DFT results

We ran HSE06 on Ta at an interstitial site (Ta_{i}) in c-silicon (charge +2, spin 3/2, about Td symmetry, nucleus: Si with 4 Si at 2.35 to 2.36 Å, 6.1 Å from the atom with the most spin, mean of 24 alike) (remark: sensitive to the k-mesh) and found that its site spin magnetisation (Voronoi-cell integration) is 0.008 electrons, its s-projected spin magnetization within the atom's PAW sphere is 0.001 electrons and its PAW-sphere p spin population of the atom is 0.002 electrons. We ran r²SCAN on HSE06 geometries on a vacancy–H defect pair (Va_{Si}–H_{i}) in β-silicon carbide (3C polytype, charge -1, spin 1, about C3v symmetry, nucleus: Si with 4 C at 1.88 to 1.89 Å, 4.65 Å from the atom with the most spin, mean of 6 alike) and found that its site spin magnetisation (Voronoi-cell integration) is 0.004 electrons. We ran r²SCAN on HSE06 geometries on an Y-on-Si substitution (Y_{Si}) in alpha-quartz silica (space group No. 154) (charge 0, spin 1/2, about C1 symmetry, nucleus: Si with 4 O at 1.60 to 1.67 Å, 1.67 Å from the atom with the most spin) and found that its site spin magnetisation (Voronoi-cell integration) is -0.007 electrons. When a vacant Hf site (Va_{Hf}) in monoclinic hafnia (space group No. 14) (charge +1, spin 1/2, about C1 symmetry, nucleus: Hf with 7 O at 2.03 to 2.19 Å, 2.18 Å from the atom with the most spin) is calculated with r²SCAN on HSE06 geometries (remark: a lower, rearranged state exists; the state is in doubt), the site spin magnetisation (Voronoi-cell integration) is -0.013 electrons. When P on Si's site next to a vacancy of N in β-Si3N4 (space group P63/m) (charge -3, spin 1/2, on the N site with 3 Si at a mean 1.74 Å, about Cs symmetry, nucleus: P with 2 Si at 2.16 Å, part of the defect and with the most spin) is calculated with PBEsol on HSE06 geometries (remark: its atoms moved far from the named sites), the site spin magnetisation (Voronoi-cell integration) is 0.486 electrons.